Calculated properties

Task: estimate the DFT-PBEsol result for the band of the torsion of OH bonded to Si (one mode per cell) at the reacting site after the step Ge-O-H* + Hf(NMe2)4 → Ge-O-Hf(NMe2)3* + HNMe2 (earlier: GeCl4 binds at O-H and loses Cl as HCl, then H2O replaces the grafted group's Cl with OH, releasing HCl (three times)) on hydroxylated (101) face of α-cristobalite SiO2 with 4.9 OH nm⁻² present as single silanols (lateral cell size 1.6 nm²) (remark: not checked against measurements; the product may have lower forms).
Answer: surface-normal component of the infrared intensity per cell 31 km/mol